* BaAg2Se2 (I4/mmm, #139), +2% (001) biaxial strain: PBE+D4 lowest optical phonon frequency at Γ (imaginary shown as negative) 52.64 1/cm
* K2PbWF12 (Cmmm, #65): PET-MAD-S 1.6 (machine-learned potential) lowest optical phonon frequency at Γ (imaginary shown as negative) -50.53 1/cm
* NiCu2Zn (P4/mmm, #123), +3% uniaxial strain parallel to [001]: PET-OMAD-S (machine-learned potential) lowest optical phonon frequency at Γ (imaginary shown as negative) 157.6 1/cm
* RuAl2 (I4/mmm, #139): DFT-PBEsol lowest optical phonon frequency at Γ (imaginary shown as negative) 252.2 1/cm
* wurtzite aluminum antimonide (P6_3mc, #186): DFT-PBE lowest optical phonon frequency at Γ (imaginary shown as negative) 47.77 1/cm
* wurtzite zinc oxide (P6_3mc, #186): CHGNet 0.3.0 (machine-learned potential) lowest optical phonon frequency at Γ (imaginary shown as negative) 90.70 1/cm
* SiTi (Fm-3m), -1% biaxial strain in the (001) plane: DFT-PBEsol lowest optical phonon frequency at Γ (imaginary shown as negative) 402.9 1/cm
* cubic rubidium zinc fluoride: vdW-DF lowest optical phonon frequency at Γ (imaginary shown as negative) 100.9 1/cm